Calculated properties

r2SCAN+rVV10, from the optical spectrum predicts that NbInS2 [P-6m2] has a free-carrier plasma frequency ωp of 2.18 eV.

r2SCAN, from the optical spectrum predicts that ReTaHf [Imma] has a free-carrier plasma frequency ωp of 4.25 eV.

r2SCAN+rVV10, from the optical spectrum predicts that SnAc3Se2 [P-3m1] has a free-carrier plasma frequency ωp of 2.92 eV.

r2SCAN, from the optical spectrum predicts that IrSr2 [Fm-3m] has a free-carrier plasma frequency ωp of 3.36 eV.

r2SCAN+rVV10, from the optical spectrum predicts that InMgSr3 [Cmcm] has a free-carrier plasma frequency ωp of 2.44 eV.

r2SCAN, from the optical spectrum gives Zr4N [Cmce] a free-carrier plasma frequency ωp of 2.46 eV.

r2SCAN, from the optical spectrum predicts that NiCr2Te4 [Fd-3m] has a free-carrier plasma frequency ωp of 2.75 eV.

r2SCAN, from the optical spectrum predicts that Zn7Pt4Ca3 [C2/m] has a free-carrier plasma frequency ωp of 4.01 eV.

PBEsol, from the optical spectrum predicts that Pb3CuCa5 [P63/mcm] (wavelength: 555, thickness: 200) has a free-carrier plasma frequency ωp of 2.33 eV.

r2SCAN, from the optical spectrum gives ditantalum boride [I4/mcm] a free-carrier plasma frequency ωp of 4.66 eV.

r2SCAN, from the optical spectrum predicts that MoNbTa2Te8 [Pm] has a free-carrier plasma frequency ωp of 2.50 eV.

r2SCAN, from the optical spectrum gives dihafnium selenide [P63/mmc] a free-carrier plasma frequency ωp of 2.23 eV.

r2SCAN, from the optical spectrum predicts that IrTi3O [Cmcm] has a free-carrier plasma frequency ωp of 3.27 eV.

r2SCAN+rVV10, from the optical spectrum predicts that Pd5Ge [C2/m] has a free-carrier plasma frequency ωp of 3.65 eV.

r2SCAN, from the optical spectrum gives vanadium dioxide(M1) a free-carrier plasma frequency ωp of 2.21 eV.

PBEsol, from the optical spectrum predicts that Ni8Mo [I4/mmm] (wavelength: 633, thickness: 10) has a free-carrier plasma frequency ωp of 3.88 eV.

r2SCAN, from the optical spectrum gives Ti3CO2 [Fddd] a free-carrier plasma frequency ωp of 3.09 eV.

PBEsol, from the optical spectrum gives Cu2TeSe2 [C2/m] (wavelength: 555, thickness: 200) a free-carrier plasma frequency ωp of 4.76 eV.

r2SCAN, from the optical spectrum predicts that Al6Ga2Fe [P-62m] has a free-carrier plasma frequency ωp of 5.01 eV.

r2SCAN, from the optical spectrum predicts that In3Pd2Ba [Cmcm] has a free-carrier plasma frequency ωp of 3.64 eV.

r2SCAN, from the optical spectrum predicts that Nb2BC [Cmcm] has a free-carrier plasma frequency ωp of 4.80 eV.

r2SCAN, from the optical spectrum predicts that Pt5Mn3 [Cmmm] has a free-carrier plasma frequency ωp of 4.51 eV.

r2SCAN, from the optical spectrum gives θ-copper dialuminide a free-carrier plasma frequency ωp of 8.72 eV.

r2SCAN, from the optical spectrum gives Tb3Co2Zn3 [Cmcm] (wavelength: 633, thickness: 10) a free-carrier plasma frequency ωp of 2.28 eV.